Within DFT-HSE06, PuMgI₆ (space group P3̄1m) is found to have a calculated E_gap of 1.1 eV.
Within r²SCAN+U, Cr₂InBaO₈ (space group P3̄) is found to have an EFG V_zz (Ba) of -8.27 ×10²¹ V/m², a (V_xx − V_yy)/V_zz at the Ba site of 0.30, a Ba NQCC (absolute value) of 47.2 MHz, a highest-frequency Ba NQR line of 24.0 MHz, an EFG V_zz (In) of -5.51 ×10²¹ V/m² and a (V_xx − V_yy)/V_zz at the In site of 0.27.
Rb3Dy2HoS6 (space group C2/m) was studied in r²SCAN+rVV10, where its effective electron mass in the a direction equals 0.48 mₑ, its electron effective mass m_e* along the b direction equals 0.48 mₑ and its m_e* (⊥ ab) equals 0.66 mₑ.
Within DFT-r2SCAN, Al₂FeTa₃C (space group Fd3̄m) is found to have a 5d orbital population per Ta atom (occupied states) of 4.0, a DOS-weighted average of E − E_F over occupied Ta 5d states of -2.92 eV, a 3d orbital population per Fe atom (occupied states) of 6.9, a DOS-weighted average of E − E_F over occupied Fe 3d states of -2.16 eV, a 3p orbital population per Al atom (occupied states) of 2.5 and a DOS-weighted average of E − E_F over occupied Al 3p states of -3.49 eV.
Within r²SCAN+rVV10, In₂Mg₃F₈ (space group C2/m) is found to have a b-axis hole mass m_h,b of 0.80 mₑ, an effective hole mass along a direction tilted 21° from the c axis of 1.4 mₑ and an effective hole mass 19° away from the [101] direction of 8.3 mₑ.
Within r²SCAN shifted to the HSE06 gap, UPaLi₂N₄ (space group I4̄m2) is found to have a n_o(589 nm) of 2.78 and a refractive index n_c at 589 nm of 2.75.
Pt(NH₃)₂(OH)Cl·H₂O (space group P2₁/c) was studied in r²SCAN+rVV10, where its average QTAIM charge of N equals -1.09 e, its average QTAIM charge of H equals 0.50 e, its average QTAIM charge of Pt equals 0.71 e, its average QTAIM charge of O equals -1.23 e and its average QTAIM charge of Cl equals -0.57 e.
Within DFT-r2SCAN, ZnCuCa (space group Pnma) is found to have a 3d-projected local density of states at the Fermi level per eV per calcium atom of 0.57, a 3d-projected local density of states at the Fermi level per eV per copper atom of 0.067 and a 3d-projected local density of states at the Fermi level per eV per zinc atom of 0.006.